Computed values

| compound | space group | system | theory | remark | result |
|---|---|---|---|---|---|
| LaCo | #63 | - | HSE06 | - | cell volume per atom 25.3 Å^3/atom |
| alpha-SrSiO$_3$ | - | -1.6% isotropic strain within the (100) plane | PBEsol | - | strain energy per atom 3.800 meV atom⁻¹; direction-averaged in-plane stress σ$_{ip}$ (positive for tension) -2.628 GPa |
| BaNiF$_6$ | #166 | uniaxial strain ∥ [1$\bar{1}$00]: +2%, transverse dimensions constant | r²SCAN | without LO-TO splitting | highest Γ-point phonon frequency 629 1/cm |
| ordered Mg$_{0.2}$Cd$_{0.4}$Zn$_{0.4}$O | #160 | -1% isotropic strain within the (10$\bar{1}$0) plane | HSE06 | - | cell volume per atom 13.4 Å^3/atom |
| BaMgAu$_2$Zn$_2$ | #164 | with the lattice vectors of BaMgAu$_2$Al$_2$ | r²SCAN | - | computed energy band gap 0.00 eV |
| Lu$_2$SiSe | #166 | - | PET-OMAD-S (machine-learned potential) | - | bulk modulus B$_0$ 58 GPa |
| KBa2SbO | P4/mmm | - | r²SCAN | - | cell volume per atom 30.8 Å^3/atom |
| Sc$_2$ZnAl$_3$ | #166 | - | HSE06 | - | D(E) averaged from about 0.2 eV below to about 0.2 eV above E$_F$ 0.543 states/eV per atom; Hill shear modulus 67.82 GPa; VRH-averaged elastic modulus E 162.7 GPa; elastic stiffness c11 181.3 GPa; elastic stiffness c12 43.03 GPa; elastic stiffness c13 44.63 GPa |